Within r2SCAN+rVV10, a freestanding (010)-oriented HfO₂ thin film 6 cation layers thick, cut from the ferroelectric orthorhombic Pca2_1 phase (c-axis polarization, 2 H₂O added to each side of the slab, in-plane cell area 26 Å²) (remark: not checked against measurements) is found to have an excess energy over the bulk monoclinic (P21/c) polymorph and free H₂O molecules at 0 K of 7.0 meV per cation and a relative energy of the parent bulk polymorph, referenced to bulk monoclinic P21/c of 44.8 meV per cation.
gaseous Ga(CH2tBu)2(acac) (CH2tBu has SMILES CC(C)(C)[CH2-]) (from the crystal with space group P-1, 2 formula units per primitive cell, hypothetical packing copied from the In analogue) was studied in rev-vdW-DF2, where its magnitude of the molecular dipole equals 3.03 D, its average Ga–O bond length equals 1.982 angstrom and its average Ga–C bond length equals 1.983 angstrom.
Within r2SCAN+rVV10//rev-vdW-DF2, RhF adsorbed on the Rh(111) surface precovered with 4.0 × 10^14 I atoms/cm² (surface cell area 1.01 nm²) (remark: the same calculation in rev-vdW-DF2 missed its lab check on clean surfaces; the slab's lower magnetic state isn't used) is found to have a formation energy with Rh(s), HF(g) and H₂(g) as reference states of 1.14 eV and an adsorption energy difference from the bare surface (positive if weaker) of 0.12 eV.
A Ti interstitial in diamond-cubic germanium (Fd3̄m) (ground-state structure at each charge state q) was studied in r2SCAN, where its V_rel (q = +2, EF = VBM) equals 17.1 Å³, its relaxation volume ΔV_rel of the +2 charge state, Fermi energy at the conduction band edge equals 32.0 Å³, its dE_f/dε_∥ ((001) biaxial strain, tension positive, charge state +2, EF = E_VBM) equals -100 meV/%, its lowest slope of formation energy vs. tensile strain among defect orientations, uniaxial stress along [110], charge +2, Fermi level at the valence band maximum equals -51 meV/% and its maximum strain derivative of the defect formation energy over orientations, uniaxial tension along [110], charge state +2, Fermi level at the VBM equals -47 meV/%.
Within r2SCAN, an In atom (bonded to 6 O; 2.66 Å from the defect) at interstitial H (charge -1; as a hydroxyl; nearest metals In at 2.6 Å, In at 2.7 Å, In at 2.7 Å, In at 2.8 Å and In at 2.9 Å) in glassy In₂O₃ (remark: not checked against measurements; a learned potential made the glass; it may ionize in a larger cell; metals trap two of the electrons, and in HSE06 such forms are almost never as stable as charge +1; without the cell's charged background, about 0.2 eV higher per unit of positive charge; with the core hole its sign may differ) is found to have an initial-state In 1s binding energy relative to the average for indium in the defect-free film of 0.30 eV and an In 1s binding energy shift in the initial-state approximation, relative to the same atom without the defect of 0.26 eV.
the gas-phase reaction Al(CH3CH(CH2)CH3)2(iPr-amd) → Al(CH3CH(CH2)CH3)(iPr-amd)(CH3) + CH3CHCH2 (iPr-amd: N,N'-diisopropylacetamidinate) was studied in transition-state theory on ωB97M-V//PBE0-D3(BJ) with Lindemann falloff (remark: this method missed its lab check on main-group rates), where its lg(k/s⁻¹) at 300 °C in 100 Pa of N₂ equals -8.8.
CO adsorbed on Mo(110) precovered with 6.2 O per nm² (1.12 nm² cell) was studied in r2SCAN+rVV10//rev-vdW-DF2 (remark: the same calculation in rev-vdW-DF2 missed its lab check on clean surfaces), where its energy of adsorption (negative = exothermic) equals -1.84 eV and its adsorption energy difference from the bare surface (positive if weaker) equals 0.32 eV.
the gas-phase ion-pair formation e⁻ + Cu(nacnac)(NH3) → Cu(NH3)⁺ + nacnac⁻ + e⁻ (nacnac: N,N'-dimethyl-2,4-pentanediiminato) was studied in ωB97M-V//ωB97X-D3(BJ) (remark: not checked against measurements), where its 0 K thermochemical limit for the reaction equals 7.71 eV.
Within HSE06 on r2SCAN geometries, an H atom (of a hydroxyl; nearest O at 1.020 and 1.55 Å; its O has Zn at 1.98 Å (which has 4 O), In at 2.15 Å (5 O), In at 2.49 Å (6 O)) at interstitial H (charge +1; as a hydroxyl; nearest metals Zn at 2.3 Å, Ga at 2.5 Å, In at 2.6 Å, Zn at 2.8 Å and In at 2.9 Å) in low-density amorphous InGaZnO₄ (5.53 g/cm³) (remark: such values missed their lab check, which had only other elements; a learned potential made the glass) is found to have a ²H NMR quadrupolar coupling parameter C_Q of 0.152 MHz and a quadrupolar asymmetry of 0.05.
The prism-plane stacking fault with (112̄0) fault plane in cadmium monosulfide (CdS) (P6₃mc) (rigid-body shift (1/2)[11̄01]) was studied in PBEsol on r2SCAN geometries (remark: not checked against measurements), where its planar fault energy equals 248 mJ/m².
An isolated [111] wire in vacuum, 0.44 nm in diameter, of platinum (Pt) (Fm3̄m) (7 atoms per unit cell, T = 300 K, transport along the wire axis) was studied in r2SCAN on rescaled PBEsol geometries (remark: not checked against measurements; very sensitive to the Fermi level), where its Sharvin conductance equals 1.74 G₀, its Sharvin conductance per unit cross section GSh/A equals 0.858 ×10¹⁵ S/m², its per-area ballistic conductance ratio (G/A)/(G/A)_bulk equals 0.428, its σ/σ_bulk (same constant τ) equals 0.513 and its percentage of ballistic conductance carried by majority-spin electrons equals 60 %.
A Zn interstitial in tetragonal barium metatitanate was studied in r2SCAN (remark: the perfect host is probably unstable at 0 K), where its Q_Bader(Zn), q = +2 equals 1.23 e.
Within r2SCAN, A15-type Mo₃Si(100) with mixed Mo/Si termination and a single C adatom per supercell (surface cell area 95 Å²) (remark: not checked against measurements) is found to have a fraction of reflected electrons with conserved in-plane wavevector of 0.58 and an interband reflection probability of electrons of 0.51.
the ligand-exchange pathway from TaCl₅ + SiH₂I₂ to TaCl₄I + SiH₂ClI in the gas phase was studied in ωB97M-V//ωB97X-D3(BJ) (remark: not checked against measurements), where its activation enthalpy ΔH‡ at 298 K for the singlet pathway from isolated reactants equals 65.8 kJ mol⁻¹.
Within HSE06-D3(BJ)//r2SCAN+rVV10, the etch step *Al + *OH + HF(g) + NH3(g) → *Al-F + H2O(g) + NH3(g) (HF turning OH into H2O, with NH3 as the proton's relay) on α-Al₂O₃(0001) hydroxylated to a bridging OH coverage of 15.3 nm⁻² (1.37 nm² surface cell) (remark: not checked against measurements) is found to have a pre-reaction coadsorption energy of both molecules, negative when bound of -1.26 eV and a most favorable ΔEr among the sites examined, with reactants and products both at infinite separation of -0.66 eV.
The band of the Si-H stretch of SiH bonded to Ge and two Si (one mode per cell) at the reacting site after the step SiH3CH3(g) → SiH2CH3* + H* (at the two atoms of one dimer (bare Si and bare Ge)) on clean, 2×1-reconstructed (001) face of silicon (cell area 2.4 nm²) was studied in PBEsol (remark: the product may have lower forms), where its harmonic frequency equals 2089 cm^-1.
Within r2SCAN + transition-state theory with r2SCAN vibrations, intermetallic CuAl (C2/m) (0.2 at.% Al-rich, unit cell with β = 125°) (remark: this method missed its lab check on diffusion in compounds; leaves out a mechanism that could be faster; a lower path may exist) is found to have an Arrhenius activation energy of the a-axis net-transport diffusion coefficient (not the tracer one) of Cu at 300 °C of 1.60 eV, a log₁₀(Da / cm² s⁻¹) for net Cu transport at 100 °C (non-tracer) of -23.9, a log₁₀(Da / cm² s⁻¹) for net Cu transport at 300 °C (non-tracer) of -16.3, a log₁₀(Da / cm² s⁻¹) for net Cu transport at 400 °C (non-tracer) of -14.2, a pre-exponential factor of the net-transport (not tracer) diffusion coefficient of Cu along a of 0.006 cm²/s and an activation volume ΔV* of the net-transport diffusion coefficient of Cu along a (not the tracer coefficient) of 0.60 atomic volumes.
the abstraction reaction IrH(CO)₄ + H → Ir(CO)₄ + H₂ in the gas phase was studied in ωB97X-D3(BJ), where its entropy change from separated reactants to the transition state on the doublet potential energy surface at 298 K and 1 bar equals -83.5 J/(mol K) and its zero-point energy correction to the activation enthalpy from separated reactants (doublet pathway) equals -0.9 kJ mol⁻¹.
W-doped polar orthorhombic (Pca2_1) HfO₂ with W on 12.5% of the cation sites and compensating vacancies on 6.25% of the cation sites (zero external stress, random alloy modelled by one Hf₂₆W₄O₆₄ SQS) was studied in PBEsol, where its direction-averaged clamped-strain static permittivity equals 25.8, its ε11^S (static, a = long axis) equals 21.7, its static dielectric constant along b at fixed strain equals 28.0 and its static dielectric constant along the polar c axis at fixed strain equals 27.8.
Within HSE06 on r2SCAN geometries, a Zn atom (neighbours O at 1.94, 1.98 and 2.02 Å; H at 1.68 Å; nearest metal Zn at 2.97 Å; 1.68 Å from the defect) at interstitial H (charge 0; as H on metal; nearest metals Zn at 1.7 Å, Zn at 1.7 Å, In at 2.8 Å, Zn at 3.0 Å and In at 3.0 Å) in a-In-Zn-O (cation ratio In:Zn = 1:5) (remark: a learned potential made the glass; the structure isn't a minimum in HSE06; the isotropic part lacks core polarization; this form is never the stable one in HSE06) is found to have an isotropic ⁶⁷Zn hyperfine coupling constant of -8.9 MHz, a principal ⁶⁷Zn HFCC (smallest in magnitude) of 2.1 MHz, a zinc-67 principal hyperfine parameter A of intermediate magnitude of -13.4 MHz and a ⁶⁷Zn HFC tensor principal value of greatest magnitude of -15.4 MHz.
gaseous YCl3(AsH3) (name: (arsine)trichloroyttrium) was studied in ωB97X-D3(BJ), where its vibrational zero-point energy equals 0.763 eV, its lowest harmonic frequency equals 26 cm^-1 and its highest harmonic vibrational frequency equals 2360 cm^-1.
the Si–O bond-breaking reaction in the etching of SiO₂ by aqueous HF₂⁻ with NH₄⁺, modeled by the Si(OH)₃-OSiH₃ cluster (3 more waters included explicitly, 1 mol dm⁻³ etchant with its components already associated, proceeds associatively) was studied in r2SCAN-D4/SMD//B3LYP-D4 (remark: this method missed its lab check), where its Gibbs free energy of activation ΔG‡ at 25 °C for the greatest climb from the reactants or any previously reached minimum equals 42.8 kJ mol⁻¹ and its log10 of the pseudo-first-order Eyring rate constant per bond in s⁻¹ at 25 °C and 1 mol/L preassociated etchant equals 5.3.
Within RPBE//rev-vdW-DF2, an adlayer of atomic Si on Si-terminated hexagonal MoSi2(10-11) (surface cell area 1.07 nm²) (remark: not checked against measurements) is found to have an average formation energy per adsorbate at a coverage of 0.9 nm⁻², relative to gas-phase SiH₄ and H₂ of -0.40 eV, an average formation energy per adsorbate at a coverage of 3.7 nm⁻², relative to gas-phase SiH₄ and H₂ of -0.26 eV, an average formation energy per adsorbate at a coverage of 5.6 nm⁻², relative to gas-phase SiH₄ and H₂ of -0.12 eV, an average formation energy per adsorbate at a coverage of 7.5 nm⁻², relative to gas-phase SiH₄ and H₂ of -0.02 eV, an average formation energy per adsorbate at a coverage of 9.4 nm⁻², relative to gas-phase SiH₄ and H₂ of -0.02 eV and an average formation energy per adsorbate at a coverage of 11.2 nm⁻², relative to gas-phase SiH₄ and H₂ of 0.00 eV.
the W(NH₂)₂ + NH₂ dissociation channel of the isolated W(NH₂)₃ molecule was studied in CCSD(T)//ωB97X-D3(BJ) (remark: not checked against measurements; a ground state's spin is unsure), where its dissociation energy at 0 K equals 4.09 eV.
Within r2SCAN+rVV10, the etch step (*O)3Si(OCH3) + HCl(g) → (*O)3SiCl + CH3OH(g) (HCl replacing OCH3) on α-cristobalite SiO2(101) with 4.9 single silanols per nm² (1.63 nm² cell) is found to have a change in outward dipole moment per cell after the reaction step and removal of any gaseous product, relative to the surface before the step of -0.18 e Å.
Within r2SCAN, calcium aluminum silicide (Ca₃Al₂Si₂) (Immm) (r2SCAN-relaxed structure, a < b < c) is found to have a resistivity–mean free path product for transport along a, constant-λ approximation of 22.7 ×10⁻¹⁶ Ω m², a ρ₀λ product along b (constant mean free path approximation) of 31.0 ×10⁻¹⁶ Ω m², a ρλ along the c axis at constant λ of 283 ×10⁻¹⁶ Ω m² and a ρ×λ figure of merit (constant mean free path, from the isotropic average of the conductivity tensor) of 37.6 ×10⁻¹⁶ Ω m².
Mo(CO)* → Mo* + CO* on the Si-terminated (110) surface of Mo₅Si₃ was studied in harmonic transition-state theory on RPBE//rev-vdW-DF2, where its base-10 logarithm of the forward reaction rate constant in s⁻¹ at 200 °C equals -0.9, its base-10 logarithm of the forward reaction rate constant in s⁻¹ at 300 °C equals 1.6, its base-10 logarithm of the forward reaction rate constant in s⁻¹ at 400 °C equals 3.4 and its log₁₀(k_−1/s⁻¹), reverse step, per site with θ = 1 for each reacting adsorbate, T = 300 °C equals 6.2.
the gas-phase reaction LaCl3(PMe3) → LaCl3 + PMe3 was studied in a collision-limit estimate on PBE0-D3(BJ) (remark: not checked against measurements), where its log10 of an upper bound on the high-pressure rate constant in s⁻¹ at 200 °C equals 4.9, its log10 of an upper bound on the high-pressure rate constant in s⁻¹ at 300 °C equals 7.3 and its log10 of an upper bound on the high-pressure rate constant in s⁻¹ at 400 °C equals 9.0.
Within PBE0-D3(BJ)/SMD//B3LYP-D4, the rupture of the Si–O linkage in an anionic cluster model of borosilicate glass, Si(OH)₃-OB(OH)₃⁻, by HF with water as solvent (3 additional explicit water molecules, 1 M etchant, associative mechanism) (remark: this method missed its lab check) is found to have a complexation free energy at 25 °C (reactant complex minus separated reactants) of -4.6 kJ mol⁻¹, a Gibbs energy of activation for TS1 measured from the separated reactants (Si-F formation and H transfer, 25 °C) of 59.1 kJ mol⁻¹, a relative Gibbs energy of the intermediate adduct (25 °C, separated reactants taken as zero) of 14.1 kJ mol⁻¹, a relative free energy of TS2 at 25 °C (Si-O cleavage, separated reactants taken as zero) of 18.2 kJ mol⁻¹ and a Gibbs energy ΔG of the post-reactive complex relative to the reactants at infinite separation (25 °C) of -14.7 kJ mol⁻¹.
Within ωB97X-D3(BJ), gaseous HSO2⁺ (singlet, rearranged, cation of: hydridodioxosulfur) is found to have a harmonic vibrational frequency of mode 1 of 6 (ascending order) of 487 cm^-1, a harmonic vibrational frequency of mode 2 of 6 (ascending order) of 547 cm^-1, a harmonic vibrational frequency of mode 3 of 6 (ascending order) of 969 cm^-1, a harmonic vibrational frequency of mode 4 of 6 (ascending order) of 1026 cm^-1, a harmonic vibrational frequency of mode 5 of 6 (ascending order) of 1460 cm^-1 and a harmonic vibrational frequency of mode 6 of 6 (ascending order) of 3620 cm^-1.
Within r2SCAN (VASP), substitutional Bi on the Si site at the (5,3) triple Shockley stacking fault on the (0001) plane in carborundum (SiC) (P6₃mc) (4H, Zhdanov sequence towards the Si face, q = +1) (remark: not checked against measurements; uncertain by about 0.01 eV from the potential step across the fault) is found to have a segregation energy (on the site nearest the fault plane, negative if bound, from the bulk's hexagonal site, from the side of the polar fault on which the guest's energy is lower) of 0.209 eV and a segregation energy (on the lowest site near the fault, negative if bound, from the bulk's hexagonal site, from the side of the polar fault on which the guest's energy is lower) of 0.133 eV.
Within PBE0-D3(BJ), the gas-phase reaction SiH3(OtBu) → SiH2(OtBu) + H is found to have a BDE at 298 K of 364.5 kJ mol⁻¹ and a ΔS of reaction at T = 298 K and p = 1 bar of 119 J/(mol K).